First-principles data

At the RPBE ΔSCF on r2SCAN+rVV10 geometries level, a surface Co atom (bonded to 9 Co, and to W of the adsorbate; 0.2 Å below the adsorbate-free surface's top heavy atom) beside reacted WCl6 (split into Cl4W (on Co) and 2 × Cl (on Co)) on bare Co(0001) (coverage 1.19 per nm²) (remark: its lab check passed, but had no case like this; other products may be lower; about the mean of a spin-split line) shows a Co 2p3/2 binding energy shift relative to the substrate peak of 0.34 eV.